We ran r2SCAN+U on Fe7O9F3 (R3) and found that its highest magnetic moment on any atom is 4.00 μ_B, its μ_0M is 0.29 T and its lowest energy among non-FM spin configurations, referenced to FM is -231 meV per magnetic atom.